DFT results

At the r²SCAN level, Ba$_{2}$CsLiNb$_{2}$O$_{10}$Ti (P4/nmm) shows a ΔH$_{f}$ of -3.02 eV/atom.
At the BEEF-vdW, on RPBE's structures level, a (001)-oriented Ag$_{3}$Al$_{2}$Cu$_{2}$Ni surface (P4/nmm) (slab: large) shows a BEEF-vdW oxygen adsorption energy E$_{ads}$ of 1.67 eV.
According to r2SCANh, InNa$_{5}$Te$_{3}$ (P2$_{1}$/c) has a calculated smallest valence-to-conduction band separation at the same k-point of 2.62 eV, a calculated fundamental gap including spin–orbit effects of 2.51 eV, a density ρ of 3.56 g/cm3 and a formation energy ΔE$_{cp}$ relative to the most competing phases of 84 meV atom⁻¹.
According to LDA, neutral V$_{O}$ in fergusonite yttrium orthoniobate (C2/c) (O-rich growth conditions) has an energy of formation of 6.22 eV.
At the r²SCAN level, monoclinic LaTaO4 (P21/c) shows a self-trapping energy of the electron polaron of 0.05 eV and an electron polaron level below the CBM of 1.44 eV.
At the r²SCAN level, F$_{8}$Y$_{2}$Zn (P2$_{1}$/c) shows a ΔH$_{f}$ of -3.93 eV/atom.
At the r²SCAN level, ordered Hf$_{0.5}$Ti$_{0.5}$O$_{2}$ (Pmma) shows a net magnetization of 0.00 μB/atom.
At the HSE06 level, AlGeKO$_{4}$ (P2$_{1}$) shows a calculated smallest valence-to-conduction band separation at the same k-point of 4.91 eV and a calculated fundamental gap including spin–orbit effects of 4.91 eV.
At the PBEsol level, CsRbSiTe$_{3}$ (P$\bar{1}$) shows a density ρ of 4.18 g/cm3 and a formation energy ΔE$_{cp}$ relative to the most competing phases of 13 meV atom⁻¹.
At the r²SCAN level, dilute-limit Cu incorporation in C$_{3}$NTi$_{3}$W (Pm$\bar{3}$m) shows a Cu solution energy E$_{sol}$ of 2.86 eV, an enthalpy of solution of Cu at saturation of 2.86 eV, a change in crystal volume on incorporating a single copper impurity of 9.0 Å3 and a solution enthalpy difference (at saturation minus from the element) of 0.00 eV.
At the r²SCAN level, the (101) surface of MnSn2 (I4/mcm) shows a surface energy γ of 0.71 J/m².
At the r²SCAN level, ordered ZrGe$_{0.5}$Si$_{1.5}$ (Amm2) shows a net magnetization of 0.00 μB/atom.